crystal	symmetry	case	theory	result	experimental value
wolframite-type scandium orthotantalate	-	-	HSE06	calculated electronic band gap 5.83 eV	-
hydrophilite (calcium dichloride)	-	-	PET-OMat-S+D3(BJ) (machine-learned potential)	E_f -2.70 eV atom⁻¹	formation enthalpy = -795 kJ/mol, or -2.7464 eV/atom (hydrophilite, 298 K)
VW2Ge3Si3	Cm, no. 8	(001) biaxial strain, ε = -3%	PET-MAD-S 1.6 (machine-learned potential)	atomic volume 13.2 Å³/atom	-
ordered Zr0.375Ti0.625Si	Pmm2, no. 25	pressure: 6 GPa	PBE	unit-cell parameter a 3.685 Å; lattice parameter b 7.524 Å; length of lattice vector c 8.877 Å; density 4.977 g cm⁻³; avg. NN distance r_NN 2.633 Å; minimum first-shell distance around Si 2.583 Å	-